{"compound": "elpasolite Cs₂NaLuCl₆", "space_group": "Fm3̄m, No. 225", "method": "r2SCAN+rVV10", "magnetic moment per atom [Bohr magnetons per atom]": 0.00}
{"compound": "GaAs doped to 10^19.12 cm⁻³ with beryllium and grown at 1000 °C with the anion chemical potential a fraction 0.38 of the way from the anion-poor to the anion-rich limit", "method": "VASP (PBEsol with hybrid band edges)", "remark": "in holes, at the solubility limit", "log10 of the doping limit in cm⁻³": 20.11}
{"compound": "(010) monoclinic I4 Mg1 Pb1 surface", "space_group": "P2/m, No. 10", "method": "r2SCAN+rVV10", "E_surf [J m-2]": 0.24}
{"compound": "(101) orthorhombic Ge1 Rh1 Sc1 surface", "space_group": "Pnma, No. 62", "method": "r2SCAN", "work function φ [eV]": 3.49}
{"compound": "tetragonal F4 Pb1", "space_group": "I4₁/amd, No. 141", "method": "HSE06", "computed band-gap energy [eV]": 3.23}
{"compound": "rhombohedral Bi1 Li1 O6 Te1", "space_group": "R3, No. 146", "method": "optB86b-vdW", "formation energy from the elements [eV/atom]": -1.13}
{"compound": "(112̄0) trigonal In3 Pt2 surface", "space_group": "P3̄m1, No. 164", "method": "PBE", "work function φ [eV]": 4.45}
{"compound": "tetragonal Ga4 Pt1", "space_group": "P4/mmm, No. 123", "method": "r2SCAN", "ρ [g/cm^3]": 8.28, "signed distance to the hull of all other phases (positive above) [meV per atom]": 50, "cohesive energy [eV/atom]": 3.74, "total density of states (TDOS) at E_F [per eV per atom]": 0.32}
{"compound": "Co4Zn3Ge3", "space_group": "C222", "method": "r2SCAN", "formation energy from the elements [eV/atom]": 0.12}
{"compound": "Ba2PbB6O12", "space_group": "R-3", "system": "(0001) surface", "method": "r2SCAN+rVV10", "E_surf [J m-2]": 0.56}
{"compound": "triclinic I2 O8 Rb1 V1", "space_group": "P1̄, No. 2", "method": "DD-r2SCANH with spin-orbit coupling", "DD-r2SCANH minimum direct gap minus fundamental gap [eV]": 0.04}
{"compound": "(110) tetragonal Pt1 Tl2 surface", "space_group": "I4/mcm, No. 140", "method": "PBE", "work function φ [eV]": 3.71}
{"compound": "monoclinic Ac1 O4 U1", "space_group": "C2/m, No. 12", "method": "r2SCAN", "weighted surface energy of the Wulff shape [J m-2]": 0.67, "fraction of the Wulff shape covered by the predominant {hkl} family [%]": 67, "ECS flatness": 1.06, "particle elongation (Gibbs–Wulff construction)": 1.71, "Wadell sphericity of the Wulff polyhedron": 0.79, "energy of formation of a 5 nm nanocrystal [eV/atom]": -3.612}
{"compound": "(121) orthorhombic P2 Pt3 surface", "space_group": "Pccn, No. 56", "method": "r2SCAN", "E_surf [J m-2]": 1.18}
{"compound": "SrCaTi2O6", "space_group": "Pmc21", "method": "r2SCAN", "atomic volume [Å³ per atom]": 11.6}
{"compound": "ThIrSi3", "space_group": "I4mm", "method": "r2SCAN+rVV10", "atomic volume [Å³ per atom]": 17.6}
{"compound": "Zr2BeAs2", "space_group": "P-6m2", "method": "PBE", "magnetic moment per atom [Bohr magnetons per atom]": 0.00}
{"compound": "Rh₃Au on Os(0001) at a strain of +0.7%, a temperature of 150 °C and a pressure of 10000 Pa", "method": "Our DFT code (PBE)", "remark": "counted from water less hydrogen", "ΔE(O*) [eV]": 0.71}
{"compound": "trigonal Hg2 N4 Ti5", "space_group": "P3̄m1, No. 164", "method": "r2SCAN", "formation energy from the elements [eV/atom]": -1.45}
{"compound": "MoS2: monolayer MoS2 with 1 Mo and 2 S removed, structure 00b862", "method": "Our DFT code (PBEsol)", "E − E_start [eV]": -0.09}
{"compound": "750 °C-grown AlAs + 40% AlSb alloy (anion share 0.5, Zn dopant at 10^18.93 atoms/cm³)", "method": "VASP (PBEsol with hybrid band edges)", "log10 of the hole concentration in cm⁻³": 18.51, "acceptor level above the valence band maximum [eV]": 0.0701, "chemical potential excess over saturation [eV]": -0.0360}
{"compound": "monazite NdPO₄", "method": "HSE06", "remark": "4f levels left out", "computed E_g^dir [eV]": 7.54}
{"compound": "monoclinic As2 O13 Pb8", "space_group": "C2/m, No. 12", "method": "HSE06", "computed E_g^dir [eV]": 3.35}
{"compound": "K4CdBeO4", "space_group": "I222", "method": "r2SCAN", "computed E_g^dir [eV]": 2.65}